| crystal | symmetry | method | cohesive energy [eV per atom] |
|---|---|---|---|
| cubic GaPd2Zr | Fm-3m | DFT (r2SCAN) | 4.93 |